First-principles data

| Formula | Symmetry | System | Theory | Remark | Result | experiment |
|---|---|---|---|---|---|---|
| SrY$_3$In$_2$ (110) | No. 26 | slab thickness = 14.0 Å | BLYP | - | work function 2.42 eV | - |
| Al3PAsSb | C2221 | - | MACE-MPA-0 (machine-learned potential) | - | bulk modulus 75 GPa | - |
| TiMn$_2$Al (110) | No. 225 | slab thickness = 8.3 Å | r²SCAN | doubtful | mean distance to the nearest neighbour 2.581 Å; distance between the film's outermost nuclei 6.740 Å; shortest distance between two atoms 2.572 Å | - |
| BaSnO$_3$ (barium metastannate) | No. 148 | (11-20) surface, slab thickness = 11.4 Å | HSE | - | electron affinity 2.37 eV | BaSnO3 (Pm-3m): electron affinity = 3.91 eV |
| alpha-Ti | P63/mmc | (10-11) surface, 15.4 Å film | r²SCAN | - | mean distance to the nearest neighbour 2.835 Å; distance between the film's outermost nuclei 13.57 Å; shortest distance between two atoms 2.802 Å | - |
| SiS$_2$ (silicon(IV) sulfide) | No. 14 | bismuth substituting for silicon (Bi$_{\mathrm{Si}}$), substitution level 1/12 | r²SCAN0 | - | calculated widest gap near the Fermi level 2.350 eV; calculated gap between filled and empty levels 1.943 eV; net spin moment of the cell 1 μB; largest spin moment on one atom 0.246 μB | - |
| InP | P42/mnm | (001) surface, 14.6 Å film | vdW-DF3-opt2 | doubtful: it includes the strain energy of another functional's geometry | surface energy 0.72 J/m² | InP (F-43m): surface energy = 0.86 J/m² ((110) face, fracture surface energy) |
| rhombohedral cadmium metastannate | - | iridium substituting for cadmium (Ir$_{\mathrm{Cd}}$), substitution level 1/8 | r²SCAN | - | substitution energy 4.07 eV | - |
| Ba$_5$O$_4$ (100) | No. 87 | slab thickness = 8.7 Å | r²SCAN+D3(BJ) | - | surface energy 0.48 J/m² | - |
| Sr$_5$CaSeTe$_5$ | No. 8 | - | HSE | - | energy of mixing from Sr6SeTe5 and Ca6SeTe5 in the C2/m structure 6.369 meV/atom | - |
| GeSiC (110) | No. 109 | slab thickness = 5.9 Å | GGA-PBEsol | - | work function 5.07 eV | - |
| Pb$_3$SnTe$_4$ | No. 166 | iodine substituting for tellurium (I$_{\mathrm{Te}}$) (next to 3 Pb and 3 Sn), substitution level 1/16 | DFT-LDA | doubtful: it includes the strain energy of another functional's geometry | substitution energy -0.27 eV | - |
| Ti3Ni4As4 | I-42m | neutral Ni-on-Ti antisite (site 2 of 2), 33-atom cell | HSE | doubtful: the step to a band edge, which was taken from another method's bands, may not hold here | calculated gap between filled and empty levels 0.000 eV | - |
| LiFeHfTiO6 | R3 | - | HSE | - | bulk modulus 150 GPa | - |
| Mn$_2$CoGe | No. 123 | arsenic substituting for germanium (As$_{\mathrm{Ge}}$), substitution level 1/8 | SOGGA | - | density of states within about 0.4 eV of the Fermi level 0.896 states/eV per atom; spin polarisation near the Fermi level -11.02 %; net spin moment of the cell 40.34 μB; largest spin moment on one atom 2.191 μB | - |
| LaCuO2 | P63/mmc | Ni substituting for Cu, 1 in 8 | MS1 | doubtful: it includes the strain energy of another functional's geometry | substitution energy 0.85 eV | - |
| HfTaSe | No. 129 | molybdenum substituting for tantalum (Mo$_{\mathrm{Ta}}$), substitution level 1/8 | rVV10 | - | density of states within about 0.4 eV of the Fermi level 0.559 states/eV per atom | - |
| Sc$_4$RuIr$_3$ | No. 139 | neutral vacant scandium site (Va$_{\mathrm{Sc}}$), 32-atom host supercell | r²SCAN | - | density of states within about 0.4 eV of the Fermi level 0.412 states/eV per atom | - |
| Lu$_2$Te$_3$ (lutetium sesquitelluride) | No. 70 | - | r²SCAN | - | volume 33.3 Å³ per atom | - |
| Fe$_2$IrCo$_2$NiGa$_2$ | No. 115 | neutral antisite nickel on the gallium sublattice (Ni$_{\mathrm{Ga}}$), 32-atom host supercell | r²SCAN | doubtful | net spin moment of the cell 38.63 μB | - |
| Hf$_3$S$_4$Se$_2$ | No. 157 | 2D sheet, 3 layers thick | r²SCAN+D3(BJ) | doubtful | ionization potential 6.27 eV | - |
| HfGaAl | P4/nmm | (100) surface, 7.7 Å film | r²SCAN | - | calculated band gap 0.00 eV | - |
| Y15TaIr12Au4 | I4mm | - | r²SCAN | - | lattice constant a 6.842 Å; lattice constant c 28.08 Å | - |
| CsZnAs | C2/m | (010) surface, 10.4 Å film | GGA-PBEsol | - | electron affinity 2.50 eV | - |